Calculated properties

Crystal & Symmetry & Functional & Shear modulus [GPa] & E [GPa] \\
\hline
Mg$_4$GeN$_4$ & P$\bar{1}$ & r2SCAN & 90 & 222 \\
SrEr2O4 & Pnma & r2SCAN & 74 & 188 \\
Y$_3$N$_2$ & R$\bar{3}$m & r2SCAN+rVV10 & 50 & 128 \\
Cu$_2$ZnSnTeSe$_3$ & Cm & r2SCAN & 26 & 68 \\